Simulation summary

Compound, Symmetry, Case, Functional, Remark, Result
LaInGa, P3m1, -, PET-MAD-S 1.6 (machine-learned potential), -, lowest optical phonon at the zone centre (negative if imaginary) 65.54 cm⁻¹
Zr2Co2Cu, Immm, -, EAM (force field), -, lowest optical phonon at the zone centre (negative if imaginary) 55.96 cm⁻¹
K3Ga3SeS2Te3, P1, -, r²SCAN+D3(BJ), -, lowest optical phonon at the zone centre (negative if imaginary) 64.15 cm⁻¹
Be2AsP7, P1, -, r²SCAN, -, lowest optical phonon at the zone centre (negative if imaginary) 139.7 cm⁻¹
Mg6Al2N, Fm-3m, -, WC, -, lowest optical phonon at the zone centre (negative if imaginary) 115.7 cm⁻¹
Ni6In5Sn, R32, strained +1.5% in shear between [0001] and [1-100], GGA-PBEsol, -, lowest optical phonon at the zone centre (negative if imaginary) 64.84 cm⁻¹
ZrVI6, P-31m, -, LDA, not the ground state, lowest optical phonon at the zone centre (negative if imaginary) 45.52 cm⁻¹
MnPt5, Cmmm, -, GGA-PBEsol, -, lowest optical phonon at the zone centre (negative if imaginary) 98.36 cm⁻¹
GaAlNP, Pmc2_1, -, PET-OMAD-S (machine-learned potential), -, lowest optical phonon at the zone centre (negative if imaginary) 101.8 cm⁻¹
RuCu2Al3, P-3m1, -, HSE, -, lowest optical phonon at the zone centre (negative if imaginary) 122.2 cm⁻¹
Cu3Ir4Sn2, P-3m1, lattice fixed to that of Cu3Ir4Ge2, r²SCAN, -, lowest optical phonon at the zone centre (negative if imaginary) 75.89 cm⁻¹
Au2GeSiS4, Fmm2, on the lattice of Ag2GeSiS4, r²SCAN, -, lowest optical phonon at the zone centre (negative if imaginary) -33.16 cm⁻¹; mean electronic relative permittivity 9.373; long-wavelength refractive index (mean over directions) 3.062
ordered In0.5Al0.5Sb, R3m, "ε_[11-20] = +0.8%, uniaxial", GGA-PBEsol, -, lowest optical phonon at the zone centre (negative if imaginary) 28.40 cm⁻¹
In5N2AsSb2, R3m, -, GGA-PBEsol, -, lowest optical phonon at the zone centre (negative if imaginary) 19.71 cm⁻¹
BaSrCa2As2O, I4mm, lattice fixed to that of BaSrCa2Sb2O, GGA-PBEsol, -, lowest optical phonon at the zone centre (negative if imaginary) 66.41 cm⁻¹
YHBr2, P63/mmc, -, HSE06+D3(BJ), -, lowest optical phonon at the zone centre (negative if imaginary) 22.55 cm⁻¹
GaAl5SbAs5, P3m1, -, SevenNet-0 (machine-learned potential), -, lowest optical phonon at the zone centre (negative if imaginary) 35.18 cm⁻¹
ZrVSe3Te, P3m1, -, r²SCAN+rVV10, doubtful: the result may have an error that comes from the set-up or the analysis, lowest optical phonon at the zone centre (negative if imaginary) -35.94 cm⁻¹
HfCuP, P-6m2, -, r²SCAN, -, lowest optical phonon at the zone centre (negative if imaginary) 114.1 cm⁻¹
HgZn4S2Se3, R3m, -, GGA-PBEsol, -, lowest optical phonon at the zone centre (negative if imaginary) 26.12 cm⁻¹
SrI2, R-3m, -, PET-OMAD-S+D3(BJ) (machine-learned potential), -, lowest optical phonon at the zone centre (negative if imaginary) 71.99 cm⁻¹
AlSiCN, P3m1, +1.2% biaxial strain in the (0001) plane, GGA-PBEsol, -, lowest optical phonon at the zone centre (negative if imaginary) 244.4 cm⁻¹; mean electronic relative permittivity 5.874; long-wavelength refractive index (mean over directions) 2.424; birefringence (extraordinary less ordinary index) -0.008
LuH2Br, R-3m, -, optB88-vdW, -, lowest optical phonon at the zone centre (negative if imaginary) 72.56 cm⁻¹
SrAgSi3, I4mm, (110)-plane biaxial strain: -1.2%, GGA-PBEsol, -, lowest optical phonon at the zone centre (negative if imaginary) 98.38 cm⁻¹